{"formula": "half-Heusler TiCoSb", "xc": "DFT-r2SCAN", "calculated smallest valence-to-conduction band separation at the same k-point [eV]": 1.93}
{"formula": "La₆Mg₂₃", "sg": "Fm3̄m", "case": "H at an interstitial site (Hᵢ)", "xc": "DFT-r2SCAN", "remark": "in a cell of 29 atoms", "H binding energy (one added atom) [eV]": 0.79, "relaxation volume Ω_rel of an interstitial hydrogen atom [Å^3]": 0.7}